Computed values

Within r2SCAN on HSE06 geometries, Bi replacing Sn (Bi_Sn) in rutile tin dioxide (charge 0, spin 1/2, about D2h symmetry, nucleus: Sn with 6 O at 2.06 to 2.07 Å, 5.73 Å from the atom with the most spin, mean of 8 alike) is found to have a net spin within the atom's Voronoi cell of 0.001 electrons.
The Li–H complex (Li_Ga–H_i) in β-gallium(III) oxide (charge 0, spin 1/2, on the Ga site with 4 O at a mean 1.84 Å, about C1 symmetry, nucleus: Ga with 4 O at 1.83 to 1.86 Å, 3.28 Å from the atom with the most spin) was studied in PBEsol on HSE06 geometries, where its net spin within the atom's Voronoi cell equals -0.001 electrons.
Within PBEsol on HSE06 geometries, Ag on Si's site in 4H-SiC (P63mc) (4H polytype, charge 0, spin 3/2, on the hexagonal site of Si, about C3v symmetry, nucleus: Si with 4 C at 1.85 to 1.89 Å, 3.13 Å from the atom with the most spin, mean of 3 alike) is found to have a net spin within the atom's Voronoi cell of 0.016 electrons.
Within DD-PBE0 on HSE06 geometries, Co replacing Si (Co_Si) in zinc-blende Si0.5Ge0.5 (#216) (an ordered alloy, charge 0, spin 1/2, about C3v symmetry, nucleus: Si with 4 Ge at 2.39 to 2.41 Å, 3.97 Å from the atom with the most spin, mean of 3 alike) (remark: may be spin-contaminated) is found to have a net spin within the atom's Voronoi cell of 0.017 electrons.
F on O's site next to W on Hf's site in HfZrO4 (Pc) (polar orthorhombic phase, Hf and Zr in alternate (001) planes, charge +1, spin 1, on the O site with 2 Hf and 1 Zr at a mean 2.11 Å, about C1 symmetry, nucleus: W with 6 O at 2.02 to 2.22 Å and 1 F at 2.14 Å, part of the defect and with the most spin) was studied in PBEsol on HSE06 geometries, where its net spin within the atom's Voronoi cell equals 1.403 electrons.
The Fe–Sn complex (Fe_Ga–Sn_Ga) in wurtzite gallium nitride (charge 0, spin 2, about Cs symmetry, nucleus: Fe with 4 N at 2.00 to 2.10 Å, part of the defect and with the most spin) was studied in DD-PBE0 on HSE06 geometries, where its net spin within the atom's Voronoi cell equals 3.596 electrons.
Zr on Al's site next to a vacancy of Al in wurtzite AlN (P63mc) (charge 0, spin 1, about Cs symmetry, nucleus: Al with 4 N at 1.87 to 1.89 Å, 1.87 Å from the atom with the most spin, mean of 2 alike, the lower in isotropic coupling's size of 2 such) was studied in PBEsol on HSE06 geometries, where its net spin within the atom's Voronoi cell equals 0.002 electrons.
P on Si's site next to Ti on Hf's site in HfSiO4 (I41/amd) (charge -1, spin 1, about Cs symmetry, nucleus: Si with 4 O at 1.60 to 1.63 Å, 3.51 Å from the atom with the most spin) was studied in HSE06, where its net spin within the atom's Voronoi cell equals 0.005 electrons, its s-orbital spin population in the atom's PAW sphere equals 0.001 electrons, its p-orbital spin population in the atom's PAW sphere equals 0.002 electrons and its N_d↑ − N_d↓ in the atom's PAW sphere equals 0.001 electrons.
Within DD-PBE0 on HSE06 geometries, the Cl–H complex (Cl_O–H_i) in monoclinic zirconium dioxide (#14) (charge -1, spin 1/2, on the O site with 3 Zr at a mean 2.09 Å, about C1 symmetry, nucleus: Zr with 7 O at 2.05 to 2.34 Å and 1 Cl at 3.28 Å, 4.02 Å from the atom with the most spin) is found to have a net spin within the atom's Voronoi cell of 0.028 electrons.
Within DD-PBE0 on HSE06 geometries, the F–Ti complex (F_O–Ti_Hf) in o-hafnia (#29) (charge +2, spin 1/2, on the O site with 3 Hf at a mean 2.10 Å, about C1 symmetry, nucleus: Ti with 6 O at 1.88 to 2.10 Å and 1 F at 2.47 Å, part of the defect, 2.1 Å from the atom with the most spin) (remark: the electron may be partly the host's own) is found to have a net spin within the atom's Voronoi cell of -0.037 electrons.
The Al–P complex (Al_Ge–P_Ge) in hexagonal germania (charge +1, spin 1/2, about C1 symmetry, nucleus: P with 4 O at 1.52 to 1.55 Å, part of the defect, 4.12 Å from the atom with the most spin) was studied in PBEsol on HSE06 geometries (remark: HSE06, which gave the structure, may spread the hole too far), where its net spin within the atom's Voronoi cell equals 0.000 electrons.
Within DD-PBE0 on HSE06 geometries, Ag replacing Ga (Ag_Ga) in ZB gallium arsenide (charge -1, spin 1/2, about C1 symmetry, nucleus: As with 4 Ga at 2.45 to 2.47 Å, 3.95 Å from the atom with the most spin) (remark: sensitive to the k-mesh) is found to have a net spin within the atom's Voronoi cell of 0.037 electrons.
Hf on Si's site next to interstitial O in β-Si3N4 (P63/m) (charge -1, spin 1/2, about C1 symmetry, nucleus: Hf with 4 N at 1.99 to 2.08 Å and 1 O at 2.04 Å, part of the defect, 2.04 Å from the atom with the most spin) was studied in HSE06 (remark: this charge is never the stable one), where its net spin within the atom's Voronoi cell equals -0.013 electrons, its s-orbital spin population in the atom's PAW sphere equals -0.001 electrons and its N_d↑ − N_d↓ in the atom's PAW sphere equals -0.013 electrons.
Cr on Ti's site in rutile TiO2 (P42/mnm) (charge -1, spin 3/2, about D2h symmetry, nucleus: Ti with 6 O at 1.89 to 2.00 Å, 2.91 Å from the atom with the most spin, mean of 2 alike) was studied in r2SCAN on HSE06 geometries, where its net spin within the atom's Voronoi cell equals 0.014 electrons.
Within r2SCAN on HSE06 geometries, the Au–Fe complex (Au_Si–Fe_i) in diamond cubic silicon (#227) (charge +1, spin 1, about Cs symmetry, nucleus: Si with 4 Si at 2.34 to 2.40 Å and 1 Fe at 2.57 Å, 2.57 Å from the atom with the most spin) (remark: may be spin-contaminated) is found to have a net spin within the atom's Voronoi cell of 0.028 electrons.
Within PBEsol on HSE06 geometries, the Mg–H complex (Mg_C–H_i) in diamond (carbon) (charge 0, spin 1/2, about Cs symmetry, nucleus: Mg with 1 H at 1.56 Å and 10 C at 1.80 to 2.49 Å, part of the defect, 1.8 Å from the atom with the most spin) is found to have a net spin within the atom's Voronoi cell of 0.054 electrons.